Simulation summary

crystal, space group, theory, result
orthorhombic AlBa2Li4P, Pmm2, r²SCAN, computed band-gap energy 0.00 eV
Na5Al3F14, P4/mnc, r²SCAN, total magnetic moment per atom 0.00 μB per atom